With r2SCAN meta-GGA, we obtain for CsPbBiS3 (P3m1) a static dielectric constant of 60.
With r2SCAN meta-GGA, we obtain for Li<sub>2</sub>MgF<sub>4</sub> (C2/m, monoclinic) a static dielectric constant of 5.